Compound & Symmetry & Case & Theory & Magnetic moment [μB/atom] \\
\hline
Co4Pd3 & C2/m & - & r2SCAN & 1.23 \\
(110) L10 NiPt surface & P4/mmm, no. 123 & 9.5 Å thick layer & vdW-DF-C09 & 0.52 \\